Computed values

Formula  Symmetry  Case  Functional  Remark  E_form [eV]
trigonal Al3Y9N2  No. 164  neutral Al on the Y site (13-fold site), 28 atoms per supercell, pure elements as reference  DFT (LDA)  doubtful: it includes the strain energy of another functional's geometry  0.8
HfNb2VN4  P3m1  neutral Nb-on-V antisite, 32-atom cell, from the pure elements  DFT (r2SCAN)  -  -0.6
orthorhombic Sn2Pb3S5  No. 71  neutral vacancy on the Pb sublattice (site 2 of 2), 30 atoms per supercell, pure elements as reference  DFT (r2SCAN)  -  1.3
TiRu3O8  P2/m  neutral Ru vacancy (site 1 of 2), 48-atom cell, from the pure elements  DFT (PBEsol)  -  2.8
orthorhombic ZrScLuO5  No. 36  neutral vacancy on the Sc sublattice, 32 atoms per supercell, pure elements as reference  r2SCAN+D3(BJ)  doubtful: it includes the strain energy of another functional's geometry  14.7
trigonal SnSi5C2Ge4  No. 156  neutral vacancy on the Ge sublattice (site 3 of 4), 36 atoms per supercell, pure elements as reference  vdW-DF3-opt1  doubtful: it includes the strain energy of another functional's geometry  1.7
trigonal Pt5S5Se3Te2  No. 156  neutral Pt on the Se site (site 2 of 3), 45 atoms per supercell, pure elements as reference  rVV10  -  0.9
monoclinic GaIn2P3  No. 4  neutral native P interstitial, 24 atoms per supercell, pure elements as reference  PBEsol+D3(BJ)  doubtful: it includes the strain energy of another functional's geometry  2.8
tetragonal Pd9TiY2  No. 123  neutral vacancy on the Pd sublattice (site 2 of 4), 24 atoms per supercell, pure elements as reference  PET-OMat-S (machine-learned potential)  -  1.5
rhombohedral CoVSi  No. 166  neutral Si on the Co site (next to 2 Si and 6 V), 24 atoms per supercell, pure elements as reference  DFT (r2SCAN)  -  0.5
orthorhombic Ni2PO5  No. 70  neutral H interstitial, 32 atoms per supercell, pure elements as reference  DFT (r2SCAN)  -  -0.5
hexagonal NiY2Si3  No. 191  neutral Ni on the Si site, 24 atoms per supercell, pure elements as reference  DFT (r2SCAN)  -  1.1
tetragonal Fe3Ti2Zr  No. 123  neutral vacancy on the Fe sublattice (next to 6 Fe, 4 Ti and 4 Zr), 54 atoms per supercell, pure elements as reference  hybrid DFT (HSE06)  doubtful: it includes the strain energy of another functional's geometry  0.9
triclinic Zn11PdZr  No. 2  neutral Pd on the Zn site (next to 1 Pd, 9 Zn and 2 Zr), 26 atoms per supercell, pure elements as reference  PET-OMAD-S (machine-learned potential)  -  -0.6
cubic AgMgP  No. 216  neutral vacancy on the Mg sublattice, 24 atoms per supercell, pure elements as reference  hybrid DFT (HSE06)  doubtful: it includes the strain energy of another functional's geometry  2.7
cubic Ag5Ca  No. 216  neutral vacancy on the Ca sublattice, 24-atom cell, Ca-rich growth conditions  AM05  doubtful  3.0
cubic AlRuCrHf  No. 216  neutral Hf on the Ru site, 32 atoms per supercell, pure elements as reference  DFT (LDA)  doubtful: it includes the strain energy of another functional's geometry  1.7
rhombohedral Fe8TiSc3  No. 160  neutral vacancy on the Sc sublattice (next to 12 Fe, 1 Sc and 3 Ti), 36 atoms per supercell, pure elements as reference  DFT (r2SCAN)  doubtful  4.4
tetragonal PdIr2Zr  No. 123  neutral vacancy on the Pd sublattice, 32 atoms per supercell, pure elements as reference  hybrid DFT (HSE06)  doubtful: it includes the strain energy of another functional's geometry  3.2
trigonal SnIn4Mg7  No. 164  neutral vacancy on the Mg sublattice (site 4 of 4), 48 atoms per supercell, pure elements as reference  mBEEF  doubtful: it includes the strain energy of another functional's geometry  0.9
orthorhombic CdCu2GeS2Te2  No. 42  neutral Cd on the Cu site, 32 atoms per supercell, pure elements as reference  PET-OMAD-S (machine-learned potential)  -  0.0
Pd2CuIn4  R-3m  neutral In vacancy (6-fold site), 28-atom cell, from the pure elements  DFT (r2SCAN)  -  2.0
monoclinic SnGe5Te6  No. 6  neutral native Te interstitial, 24 atoms per supercell, pure elements as reference  hybrid DFT (HSE06)  doubtful: it includes the strain energy of another functional's geometry  2.4
trigonal Sn3TaSe8  No. 164  neutral Se on the Sn site (site 2 of 2), 36 atoms per supercell, pure elements as reference  rev-vdW-DF2  -  1.3
trigonal Pt2SnSSe5  No. 156  neutral vacancy on the S sublattice, 36 atoms per supercell, pure elements as reference  DFT (LDA)  doubtful: it includes the strain energy of another functional's geometry  2.1
rhombohedral Cu5Mg  No. 155  neutral H interstitial, 24-atom cell, Mg-rich growth conditions  r2SCAN+D4  doubtful: it includes the strain energy of another functional's geometry  0.2
cubic InPdRhY  No. 216  neutral In on the Rh site, 32 atoms per supercell, pure elements as reference  r2SCAN+SOC  doubtful: it includes the strain energy of another functional's geometry  1.0
hexagonal Co5Si3  No. 193  neutral vacancy on the Co sublattice (15-fold site), 32-atom cell, Co-rich growth conditions  OFR2  doubtful: it includes the strain energy of another functional's geometry  0.4
tetragonal PtCo2V  No. 123  neutral vacancy on the vanadium sublattice, 32 atoms per supercell, pure elements as reference  DFT (r2SCAN)  doubtful  2.1
rhombohedral Co7RuSi8  No. 146  neutral vacancy on the Co sublattice (site 2 of 3), 32 atoms per supercell, pure elements as reference  AM05  doubtful: it includes the strain energy of another functional's geometry  1.8
rhombohedral ordered ZnS0.75Te0.25  No. 160  neutral vacancy on the S sublattice (site 1 of 3), 32 atoms per supercell, pure elements as reference  hybrid DFT (HSE06)  doubtful: it includes the strain energy of another functional's geometry  3.9
tetragonal IrRu5W2  No. 139  neutral Ru on the W site, 32 atoms per supercell, pure elements as reference  SOGGA  doubtful: it includes the strain energy of another functional's geometry  1.2